formula	symmetry	case	functional	remark	result	expt.
rutile-type RhO₂ (100)	-	4.5 Å film	DFT-LDA	doubtful: it includes the strain energy of another functional's geometry	E_surf 1.99 J/m2	-
In₅GaBAlP₈	Pm	-	PET-OMAD-S (machine-learned potential)	-	G_H 35.16 GPa; modulus of elasticity (Hill average) 90.89 GPa; max. Γ phonon freq. (computed cell) 623.5 cm⁻¹; mixing enthalpy with respect to Pm In₅Ga₂AlP₈ and Pm In₅B₂AlP₈ 3.477 meV atom⁻¹	-
SnSi₂Ge₃	P3m1	neutral Sn monovacancy, 24-atom cell, from the pure elements	r²SCAN	-	defect formation enthalpy ΔH_f 2.23 eV	-
TiNiGeSi (100)	Pmn2₁	5.8 Å film	r²SCAN	-	mean nearest-neighbour distance 2.423 angstrom; distance between the top and bottom atomic planes of the slab 4.322 angstrom; shortest nearest-neighbor distance 2.285 angstrom	-
GeSi₄	Cm	Al substituting for Si (site 6 of 8), 1 in 24	GGA-PBE	-	energy of substitution 0.70 eV	-
FePdPb4	I422	-	EAM (force field)	doubtful: it relaxed to a cell whose proportions differ from the given one's by over 8%	K_0 64 GPa	-
InGaAsBi	R3m	-	GGA-PBE	doubtful	G_H 20.92 GPa; modulus of elasticity (Hill average) 53.81 GPa; elastic stiffness coefficient c11 72.40 GPa; elastic stiffness coefficient c12 29.19 GPa; elastic stiffness coefficient c13 22.98 GPa; elastic stiffness coefficient c33 82.53 GPa	-
Si3CGe2	P3m1	neutral Si vacancy (next to 4 Ge), 24-atom cell, from the pure elements	r²SCAN	doubtful: it includes the strain energy of another functional's geometry	defect formation enthalpy ΔH_f 1.68 eV	-
NaAlSi	P4/nmm	-	rSCAN	-	N(E) within ~0.4 eV of E_F 0.110 states/eV per atom	-
zinc-blende InSb	F-43m	(110) surface, 14.1 Å film	GGA-PBE	-	mean nearest-neighbour distance 2.859 angstrom; distance between the top and bottom atomic planes of the slab 12.32 angstrom; shortest nearest-neighbor distance 2.844 angstrom	-
TlGaSeTe	R3m	two-dimensional (2D) nanosheet, 2 layers	DFT-LDA	doubtful	E_vac − E_VBM 4.21 eV	-
zinc-blende InP (110)	-	12.5 Å film	HSE06@PBE	-	EA 3.81 eV	electron affinity 4.38 eV (single crystal, (110) face, photoelectric threshold minus gap)